crystal	space group	case	method	density of electronic states g(E) within roughly 0.2 eV on either side of the Fermi level [states/eV per atom]
Ca5Ga(110) surface	P4/mmm, No. 123	d_slab = 7.9 Å	vdW-DF3-opt2	1.125